Q: What does harmonic transition-state theory on optB88-vdW//rev-vdW-DF2 give for the reaction HfH(NH2)* → Hf(NH2)* + H* on Hf/N-terminated HfN(100) (remark: the same calculation in rev-vdW-DF2 missed its lab check on barriers)?
A: The log10 of the forward rate constant in s⁻¹ (200 °C) is 0.1, the log10 of the forward rate constant in s⁻¹ (300 °C) is 2.4, the log10 of the forward rate constant in s⁻¹ (400 °C) is 4.0 and the log10 of the backward rate constant in s⁻¹ (300 °C, per site at unit coverages) is 10.1.

Task: estimate the harmonic transition-state theory on r²SCAN+rVV10//rev-vdW-DF2 result for IrF* → Ir* + F* on N-precovered Ir(111) (3.9 N/nm²) (surface cell area 1.03 nm²) (remark: the same calculation in rev-vdW-DF2 missed its lab check on clean surfaces' barriers).
Answer: log10 of the forward rate constant in s⁻¹ (200 °C) -3.3, log10 of the forward rate constant in s⁻¹ (300 °C) -0.5, log10 of the forward rate constant in s⁻¹ (400 °C) 1.4 and log10 of the backward rate constant in s⁻¹ (300 °C, per site at unit coverages) 10.4